Computed values

At the HSE06 hybrid DFT level, interstitial Si in rhombohedral Bi2Te3 (R-3m) (with the pure elements as reservoirs) (remark: a lower state may be missing; not checked against measurements) shows a midgap formation energy of 1.26 eV, a preferred defect charge q with the electron chemical potential at mid-gap of 2 e, an E_f(q = +4, EF = E_VBM) of -0.28 eV and an E_f(q = +2, EF = E_VBM) of 0.40 eV.
At the DD-PBE0 on HSE06 geometries level, K on Ga's site in β-Ga2O3 (C2/m) (charge +2, spin 2, on the Ga site with 4 O at a mean 1.84 Å, about C1 symmetry, nucleus: Ga with 6 O at 1.87 to 2.10 Å, 5.03 Å from the atom with the most spin) (remark: a lower, rearranged state exists; the ground state is unsure; the isotropic part lacks core polarization) shows an isotropic hyperfine parameter a(⁶⁹Ga) of -24.6 MHz and a dipolar hyperfine coupling T(⁶⁹Ga) (A∥ = A_iso + 2T) of -0.50 MHz.